As2 Ba1 Hf1 O8 [No. 12] by LDA -> calculated band gap 4.04 eV
Ru1 Si1 Zr1 [No. 189] by HISS+SOC -> calculated band gap 0.00 eV [experiment: band gap 0 eV (Fe2P type, a metal, no gap)]
Ca4 N4 Ti1 [No. 2], uniaxial [001] strain of -2% by HSE -> calculated band gap 2.52 eV
Ca2TiSnO6 [Fm-3m] by HSEsol -> calculated band gap 4.84 eV